Within r2SCAN+D3(BJ), Zr4NiPd3Bi4 (Fmm2) (remark: doubtful: the cell and its end members may not have kept one structure) is found to have an enthalpy of mixing ΔH_mix from the Pmma end members ZrNiBi and ZrPdBi of 12.82 meV/atom.